Simulation summary

ordered In$_{0.2}$Ga$_{0.8}$P$_{0.2}$As$_{0.8}$ in R3m (+1.5% biaxial strain parallel to (0001)) was studied in HSE06, where its mean atomic volume equals 24 Å^3/atom. cesium scandium sulfide (CsScS$_{2}$) in C2/c was studied in r2SCAN+SOC, where its mean atomic volume equals 36 Å^3/atom. Within N12, Ti$_{5}$CuAl$_{4}$ intermetallic in P4/mmm is found to have a mean atomic volume of 16 Å^3/atom. Within rVV10, HfSe3 in P21/m is found to have a mean atomic volume of 24 Å^3/atom.